First-principles data

NaPt2Au3 (space group P6/mmm) by r²SCAN -> V/N 20 A^3/atom
NbCoGe (space group F-43m) by r²SCAN -> crystal density 8.18 g/cc, atomisation energy per atom 5.52 eV atom⁻¹
CaBi2Cl2 (space group R-3m, #166) by r2SCAN+rVV10 -> V/N 33 A^3/atom
SrRh2Cu3 (space group P6/mmm) by GGA-PBEsol -> crystal density 8.43 g/cc, density of states at the Fermi energy 0.67 per eV per atom
KCuZnF6 (space group R-3, #148) by r²SCAN -> FM stabilisation energy against the most favourable competing order -41.2 meV per magnetic atom
Cs8Fe2O3Se4 (space group P-3m1) by r2SCAN+rVV10 -> calculated band gap 1.7 eV
K2VCl4F2 (space group C2/m, #12) by r2SCAN+rVV10 -> net magnetization 0.0 μB/atom
B2C2N (space group R-3m, #166) by r²SCAN -> formation energy per atom -0.3 eV atom⁻¹
K2TlInTe4 (space group I-42m, #121) by r2SCAN+rVV10 -> calculated band gap 0.6 eV
magnesium tungsten oxide (MgWO4) (space group I41/amd, #141) by r²SCAN -> net magnetization 0.0 μB/atom
MnCoAlB2 (space group Cmcm) by r²SCAN -> formation energy per atom -0.3 eV atom⁻¹
rubidium bromate (RbBrO3) (space group R3m, #160), start: HSE06 by G0W0@HSE06 -> min. E_g^dir (G0W0, HSE06 start) 7.41 eV, minimum direct gap minus fundamental gap (G0W0 on HSE06) 0.00 eV